DFT-r2SCAN run on VW4Cr3 (P4/mmm) finished: mean interband ε2 from 800 to 2500 nm = 43
DFT-r2SCAN run on Sc2BiS (R-3m, #166) finished: mean interband ε2 from 800 to 2500 nm = 13
DFT-r2SCAN run on ScPd4Au4 (I4/mmm) finished: mean interband ε2 from 800 to 2500 nm = 30
DFT-r2SCAN run on Ca2Mg5As3N2 (I4/mmm, #139) finished: mean interband ε2 from 800 to 2500 nm = 7.1
DFT-r2SCAN run on Ag5Au12Al2 (Immm, #71) finished: mean interband ε2 from 800 to 2500 nm = 44
DFT-r2SCAN run on TiCoRuZn (P4mm, #99) finished: mean interband ε2 from 800 to 2500 nm = 37
DFT-r2SCAN run on Cr2Fe3Ge2 (R3m, #160) finished: mean interband ε2 from 800 to 2500 nm = 41
DFT-r2SCAN run on Sr2Zn4GaSi3 (P-4m2) finished: mean interband ε2 from 800 to 2500 nm = 16
DFT-r2SCAN run on Hf5Ru6Zn (Immm, #71) finished: mean interband ε2 from 800 to 2500 nm = 22
DFT-r2SCAN run on YSc2GeC (P4/mmm, #123) finished: mean interband ε2 from 800 to 2500 nm = 12
DFT-r2SCAN run on LaZnIn2 (Cmcm, #63) finished: mean interband ε2 from 800 to 2500 nm = 41
r2SCAN+rVV10 run on Ba2AlBi2 (Ibam, #72) finished: mean interband ε2 from 800 to 2500 nm = 8.5